Simulation summary

two-atom system of uncharged Ne and Cr in free space, lowest state found, impact parameter b = 0, vs. E_cm | scalar-relativistic LDA (remark: not checked against measurements) | distance of closest approach (at 1 eV): 1.865 Å | distance of closest approach (at 3 eV): 1.596 Å | distance of closest approach (at 10 eV): 1.320 Å | distance of closest approach (at 30 eV): 1.090 Å | distance of closest approach (at 100 eV): 0.807 Å | distance of closest approach (at 300 eV): 0.584 Å
an isolated pair of neutral Sn and Pt atoms, lowest electronic state found, head-on collision, by centre-of-mass energy | scalar-relativistic r²SCAN (remark: not checked against measurements; lacks spin-orbit coupling, which matters here) | distance of closest approach (at 1 eV): 1.867 Å | distance of closest approach (at 3 eV): 1.815 Å | distance of closest approach (at 10 eV): 1.690 Å | distance of closest approach (at 30 eV): 1.511 Å | distance of closest approach (at 100 eV): 1.258 Å | distance of closest approach (at 300 eV): 1.009 Å
an isolated pair of neutral Xe and Au atoms, lowest electronic state found, head-on collision, by centre-of-mass energy | scalar-relativistic ωB97M-V (remark: not checked against measurements) | distance of closest approach (at 1000 eV): 0.778 Å | distance of closest approach (at 3000 eV): 0.572 Å
an isolated pair of neutral Cs atoms, lowest electronic state found, head-on collision, by centre-of-mass energy | scalar-relativistic LDA (remark: not checked against measurements) | distance of closest approach (at 1 eV): 2.820 Å | distance of closest approach (at 3 eV): 2.500 Å | distance of closest approach (at 10 eV): 2.125 Å | distance of closest approach (at 30 eV): 1.774 Å | distance of closest approach (at 100 eV): 1.382 Å | distance of closest approach (at 300 eV): 1.045 Å
two-atom system of uncharged Fe and Au in free space, lowest state found, impact parameter b = 0, vs. E_cm | scalar-relativistic PBE0 (remark: not checked against measurements) | distance of closest approach (at 1 eV): 1.868 Å | distance of closest approach (at 3 eV): 1.773 Å | distance of closest approach (at 10 eV): 1.594 Å | distance of closest approach (at 30 eV): 1.371 Å | distance of closest approach (at 100 eV): 1.098 Å | distance of closest approach (at 300 eV): 0.868 Å
two-atom system of uncharged Si and Ag in free space, lowest state found, impact parameter b = 0, vs. E_cm | scalar-relativistic r²SCAN (remark: not checked against measurements) | distance of closest approach (at 1000 eV): 0.535 Å | distance of closest approach (at 3000 eV): 0.3639 Å
two-atom system of uncharged Fe and Ta in free space, lowest state found, impact parameter b = 0, vs. E_cm | scalar-relativistic ωB97M-V (remark: not checked against measurements; lacks spin-orbit coupling, which matters here) | distance of closest approach (at 1 eV): 1.661 Å | distance of closest approach (at 3 eV): 1.576 Å | distance of closest approach (at 10 eV): 1.415 Å | distance of closest approach (at 30 eV): 1.246 Å | distance of closest approach (at 100 eV): 1.035 Å
two-atom system of uncharged Br and Pt in free space, lowest state found, impact parameter b = 0, vs. E_cm | scalar-relativistic PBE0 (remark: not checked against measurements; lacks spin-orbit coupling, which matters here) | distance of closest approach (at 1 eV): 1.802 Å | distance of closest approach (at 3 eV): 1.735 Å | distance of closest approach (at 10 eV): 1.597 Å | distance of closest approach (at 30 eV): 1.408 Å | distance of closest approach (at 100 eV): 1.164 Å
two-atom system of uncharged I and Pt in free space, lowest state found, impact parameter b = 0, vs. E_cm | scalar-relativistic LDA (remark: not checked against measurements; lacks spin-orbit coupling, which matters here) | distance of closest approach (at 1 eV): 1.877 Å | distance of closest approach (at 3 eV): 1.821 Å | distance of closest approach (at 10 eV): 1.691 Å | distance of closest approach (at 30 eV): 1.508 Å | distance of closest approach (at 100 eV): 1.262 Å
two-atom system of uncharged Pt and Pb in free space, lowest state found, impact parameter b = 0, vs. E_cm | scalar-relativistic PBE0 (remark: not checked against measurements) | distance of closest approach (at 300 eV): 1.057 Å | distance of closest approach (at 1000 eV): 0.802 Å | distance of closest approach (at 3000 eV): 0.602 Å
two-atom system of uncharged Se and Pd in free space, lowest state found, impact parameter b = 0, vs. E_cm | scalar-relativistic ωB97M-V (remark: not checked against measurements) | distance of closest approach (at 1 eV): 1.802 Å | distance of closest approach (at 3 eV): 1.719 Å | distance of closest approach (at 10 eV): 1.561 Å | distance of closest approach (at 30 eV): 1.361 Å | distance of closest approach (at 100 eV): 1.115 Å | distance of closest approach (at 300 eV): 0.889 Å
an isolated pair of neutral Br and Cs atoms, lowest electronic state found, head-on collision, by centre-of-mass energy | scalar-relativistic ωB97M-V (remark: not checked against measurements) | distance of closest approach (at 1000 eV): 0.691 Å | distance of closest approach (at 3000 eV): 0.4841 Å
two-atom system of uncharged Rb and Au in free space, lowest state found, impact parameter b = 0, vs. E_cm | scalar-relativistic LDA (remark: not checked against measurements) | distance of closest approach (at 1 eV): 1.982 Å | distance of closest approach (at 3 eV): 1.884 Å | distance of closest approach (at 10 eV): 1.693 Å | distance of closest approach (at 30 eV): 1.464 Å | distance of closest approach (at 100 eV): 1.194 Å | distance of closest approach (at 300 eV): 0.955 Å
two-atom system of uncharged He and As in free space, lowest state found, impact parameter b = 0, vs. E_cm | scalar-relativistic r²SCAN (remark: not checked against measurements) | distance of closest approach (at 1 eV): 1.998 Å | distance of closest approach (at 3 eV): 1.469 Å | distance of closest approach (at 10 eV): 1.069 Å | distance of closest approach (at 30 eV): 0.827 Å | distance of closest approach (at 100 eV): 0.589 Å | distance of closest approach (at 300 eV): 0.3882 Å
an isolated pair of neutral B and Rh atoms, lowest electronic state found, head-on collision, by centre-of-mass energy | scalar-relativistic CCSD(T) (remark: not checked against measurements) | distance of closest approach (at 1000 eV): 0.3823 Å | distance of closest approach (at 3000 eV): 0.2429 Å
two-atom system of uncharged Be and Hf in free space, lowest state found, impact parameter b = 0, vs. E_cm | scalar-relativistic CCSD(T) (remark: not checked against measurements) | distance of closest approach (at 300 eV): 0.574 Å | distance of closest approach (at 1000 eV): 0.3827 Å | distance of closest approach (at 3000 eV): 0.245 Å
an isolated pair of neutral Cr and Tl atoms, lowest electronic state found, head-on collision, by centre-of-mass energy | scalar-relativistic ωB97M-V (remark: not checked against measurements; lacks spin-orbit coupling, which matters here) | distance of closest approach (at 1 eV): 2.149 Å | distance of closest approach (at 3 eV): 1.993 Å | distance of closest approach (at 10 eV): 1.729 Å | distance of closest approach (at 30 eV): 1.456 Å | distance of closest approach (at 100 eV): 1.147 Å
two-atom system of uncharged Ti and Rh in free space, lowest state found, impact parameter b = 0, vs. E_cm | scalar-relativistic MP2 (remark: not checked against measurements; far from CCSD(T), as second order isn't enough) | distance of closest approach (at 30 eV): 1.205 Å
two-atom system of uncharged Al and Ir in free space, lowest state found, impact parameter b = 0, vs. E_cm | scalar-relativistic MP2 (remark: not checked against measurements; lacks spin-orbit coupling, which matters here) | distance of closest approach (at 1 eV): 1.684 Å | distance of closest approach (at 3 eV): 1.619 Å | distance of closest approach (at 10 eV): 1.472 Å | distance of closest approach (at 30 eV): 1.278 Å | distance of closest approach (at 100 eV): 1.026 Å
two-atom system of uncharged Lu and Pt in free space, lowest state found, impact parameter b = 0, vs. E_cm | scalar-relativistic MP2 (remark: not checked against measurements; lacks spin-orbit coupling, which matters here; far from CCSD(T), as second order isn't enough) | distance of closest approach (at 1 eV): 1.732 Å | distance of closest approach (at 3 eV): 1.689 Å | distance of closest approach (at 10 eV): 1.585 Å
two-atom system of uncharged Fe and Hf in free space, lowest state found, impact parameter b = 0, vs. E_cm | scalar-relativistic ωB97M-V (remark: not checked against measurements; lacks spin-orbit coupling, which matters here) | distance of closest approach (at 1 eV): 1.685 Å | distance of closest approach (at 3 eV): 1.571 Å | distance of closest approach (at 10 eV): 1.417 Å | distance of closest approach (at 30 eV): 1.246 Å | distance of closest approach (at 100 eV): 1.032 Å
two-atom system of uncharged B and Kr in free space, lowest state found, impact parameter b = 0, vs. E_cm | scalar-relativistic MP2 (remark: not checked against measurements) | distance of closest approach (at 1 eV): 2.083 Å | distance of closest approach (at 3 eV): 1.699 Å | distance of closest approach (at 10 eV): 1.358 Å | distance of closest approach (at 30 eV): 1.093 Å | distance of closest approach (at 100 eV): 0.810 Å | distance of closest approach (at 300 eV): 0.564 Å
an isolated pair of neutral As and Hf atoms, lowest electronic state found, head-on collision, by centre-of-mass energy | scalar-relativistic Hartree-Fock (remark: not checked against measurements) | distance of closest approach (at 300 eV): 0.897 Å | distance of closest approach (at 1000 eV): 0.666 Å | distance of closest approach (at 3000 eV): 0.490 Å
two-atom system of uncharged F and Zr in free space, lowest state found, impact parameter b = 0, vs. E_cm | scalar-relativistic LDA (remark: not checked against measurements) | distance of closest approach (at 1000 eV): 0.4484 Å | distance of closest approach (at 3000 eV): 0.2934 Å
two-atom system of uncharged S and La in free space, lowest state found, impact parameter b = 0, vs. E_cm | scalar-relativistic CCSD(T) (remark: not checked against measurements) | distance of closest approach (at 1000 eV): 0.583 Å
pair of neutral He atoms in vacuum, lowest state found, impact parameter b = 0, vs. E_cm | scalar-relativistic MP2 (remark: the same calculation in r2SCAN missed its lab check on noble gases' repulsion below 80 eV) | distance of closest approach (at 1 eV): 1.334 Å | distance of closest approach (at 3 eV): 1.070 Å | distance of closest approach (at 10 eV): 0.768 Å | distance of closest approach (at 30 eV): 0.479 Å | distance of closest approach (at 100 eV): 0.2318 Å | distance of closest approach (at 300 eV): 0.1157 Å
two-atom system of uncharged Sc and W in free space, lowest state found, impact parameter b = 0, vs. E_cm | scalar-relativistic MP2 (remark: not checked against measurements; lacks spin-orbit coupling, which matters here; less sure, as one determinant describes the pair poorly; far from CCSD(T), as second order isn't enough) | distance of closest approach (at 1 eV): 1.668 Å
an isolated pair of neutral Co and As atoms, lowest electronic state found, head-on collision, by centre-of-mass energy | scalar-relativistic LDA (remark: not checked against measurements) | distance of closest approach (at 1000 eV): 0.554 Å | distance of closest approach (at 3000 eV): 0.3889 Å
two-atom system of uncharged P and Sn in free space, lowest state found, impact parameter b = 0, vs. E_cm | scalar-relativistic ωB97M-V (remark: not checked against measurements) | distance of closest approach (at 1 eV): 1.791 Å | distance of closest approach (at 3 eV): 1.712 Å | distance of closest approach (at 10 eV): 1.551 Å | distance of closest approach (at 30 eV): 1.326 Å | distance of closest approach (at 100 eV): 1.038 Å | distance of closest approach (at 300 eV): 0.800 Å
two-atom system of uncharged Be and Sn in free space, lowest state found, impact parameter b = 0, vs. E_cm | scalar-relativistic MP2 (remark: not checked against measurements) | distance of closest approach (at 1 eV): 1.814 Å | distance of closest approach (at 3 eV): 1.644 Å | distance of closest approach (at 10 eV): 1.388 Å | distance of closest approach (at 30 eV): 1.091 Å | distance of closest approach (at 100 eV): 0.804 Å | distance of closest approach (at 300 eV): 0.583 Å
two-atom system of uncharged K and Ru in free space, lowest state found, impact parameter b = 0, vs. E_cm | scalar-relativistic PBE0 (remark: not checked against measurements) | distance of closest approach (at 1000 eV): 0.571 Å | distance of closest approach (at 3000 eV): 0.3904 Å
pair of neutral In atoms in vacuum, lowest state found, impact parameter b = 0, vs. E_cm | scalar-relativistic ωB97M-V (remark: not checked against measurements) | distance of closest approach (at 1 eV): 2.177 Å | distance of closest approach (at 3 eV): 2.019 Å | distance of closest approach (at 10 eV): 1.773 Å | distance of closest approach (at 30 eV): 1.517 Å | distance of closest approach (at 100 eV): 1.238 Å | distance of closest approach (at 300 eV): 0.981 Å